Calculated properties

formula & symmetry & system & method & remark & specific surface energy [J/m²] & expt. \\
\hline
(11-20) ordered PbS0.5Se0.5 surface & R-3m & 8.6 Å film & r2SCAN meta-GGA & doubtful: it includes the strain energy of another functional's geometry & 0.29 & - \\
Nb & Im-3m & (001) surface, 16.5 Å film & PET-MAD-S 1.6 (machine-learned potential) & - & 2.51 & Nb (Im-3m): mean surface energy = 2.1 J/m² (high temperature, printed temperature unit doubtful) \\
(100) Ga2AlSbAs2 surface & I-4m2 & 8.2 Å film & optB88-vdW & doubtful: it includes the strain energy of another functional's geometry & 0.68 & - \\
(111) Co3Al surface & Pm-3m & 6.1 Å film & MACE-MPA-0 (machine-learned potential) & - & 1.91 & - \\
Cd5STe4 & R3m & (11-20) surface, 6.9 Å film & DFT (PBE) & - & 0.21 & - \\
ditungsten carbide (W2C) & Pbcn & (001) surface, 7.8 Å film & DFT (PBEsol) & - & 3.75 & - \\
(11-20) rhombohedral sodium niobate surface & R3c & 11.0 Å film & PET-MAD-S 1.6 (machine-learned potential) & - & 0.99 & - \\
NbSi2C3 & P3m1 & (11-20) surface, 6.3 Å film & DFT-LDA & doubtful: it includes the strain energy of another functional's geometry & 2.43 & - \\
(100) ordered Sn0.5Si0.5O2 surface & P-421m & 8.9 Å film & DFT (PBE) & doubtful: it includes the strain energy of another functional's geometry & 0.91 & - \\
magnesium titanate (MgTiO3) & C2/m & (001) surface, 11.8 Å film & rigid-ion Morse (force field) & - & 1.02 & - \\
(11-20) ordered LiTa0.5Nb0.5O3 surface & R-3 & 5.2 Å film & SevenNet-l3i5 (machine-learned potential) & doubtful: the cells may differ in a second way, such as a distortion that only some of them made, so their differences needn't come from the stated change & 0.66 & - \\
(001) Ta2NbC3 surface & Immm & 9.5 Å film & PET-MAD-S 1.6 (machine-learned potential) & - & 3.60 & - \\
(010) CuGaAsCl surface & Cc & 3.9 Å film & DFT (PBE) & - & 0.15 & - \\
(001) TaW2 surface & Fmmm & 6.8 Å film & EAM (force field) & - & 2.52 & - \\
ZnSiN2 & R3m & (11-20) surface, 6.1 Å film & PET-OMat-S (machine-learned potential) & - & 1.08 & - \\
zirconium disulfide (ZrS2) & P21/c & (001) surface, 6.2 Å film & DFT (PBEsol) & - & 0.64 & - \\
(110) ordered Hf1.5Ti0.5CN surface & P4mm & 6.8 Å film & PET-OMAD-S (machine-learned potential) & - & 1.62 & - \\
(100) AgAl5 surface & C2/m & 14.0 Å film & EAM (force field) & - & 0.98 & - \\
(11-20) KScSTe surface & R3m & 8.1 Å film & DFT (PBEsol) & doubtful: it includes the strain energy of another functional's geometry & 0.44 & - \\
(001) pyrite-type copper disulfide surface & - & 8.6 Å film & DFT (PBEsol) & - & 0.34 & - \\
(010) MnP-type platinum silicide surface & - & 3.6 Å film & DFT (PBEsol) & - & 1.39 & - \\
(010) MnP-type palladium monosilicide surface & Pnma & 5.2 Å film & DFT (PBE) & doubtful: it includes the strain energy of another functional's geometry & 1.32 & - \\
(001) ordered Ga0.2Al0.8 surface & C2/m & 12.1 Å film & DFT (PBEsol) & - & 1.01 & - \\
CsInSe3 & P21/c & (100) surface, 8.0 Å film & r2SCAN+rVV10 & doubtful: it includes the strain energy of another functional's geometry & 0.17 & - \\
cobalt (Co) & Fm-3m & (001) surface, 15.6 Å film & revPBE & doubtful: it includes the strain energy of another functional's geometry & 2.32 & Co (Fm-3m): mean surface energy = 2.282 J/m² (high temperature, near melting point) \\
(11-20) RhCu surface & P-6m2 & 4.0 Å film & DFT (PBEsol) & doubtful: it includes the strain energy of another functional's geometry & 2.23 & - \\
(010) TiGeSi surface & Fdd2 & 10.8 Å film & DFT (PBE) & doubtful: it includes the strain energy of another functional's geometry & 1.66 & - \\
(110) CsCl-type ruthenium monosilicide surface & - & 8.2 Å film & PET-OMat-S (machine-learned potential) & - & 1.56 & - \\
VFe & Pm-3m & (110) surface, 16.1 Å film & r2SCAN+rVV10 & doubtful: it includes the strain energy of another functional's geometry & 2.84 & - \\
(110) body-centered cubic strontium surface & - & 6.6 Å film & PW91 & doubtful: it includes the strain energy of another functional's geometry & 0.35 & - \\
(110) AuLiGa surface & F-43m & 6.4 Å film & RPBE+D3 & doubtful: it includes the strain energy of another functional's geometry & 0.97 & - \\
Sn3Si2CGe4 & Imm2 & (100) surface, 4.0 Å film & DFT (PBEsol) & - & 0.62 & - \\